Within LAK on r2SCAN geometries, an O atom (neighbours Ga at 1.81 Å (which has 3 O), In at 2.15 Å (5 O), In at 2.18 Å (5 O); 2.79 Å from the defect) at an O vacancy (charge +1; the missing O was bonded to 2 Ga and 2 Zn; nearest metals Ga at 1.7 Å, Ga at 1.9 Å, Zn at 2.5 Å, Zn at 3.3 Å and Zn at 3.7 Å) in amorphous InGaZnO4 of low density (5.24 g/cm³) (remark: a learned potential made the glass; this form is never the stable one in HSE06) is found to have a local s spin magnetization inside the PAW sphere of 0.006 electrons and an α minus β p-electron population in the atom's PAW sphere of 0.059 electrons.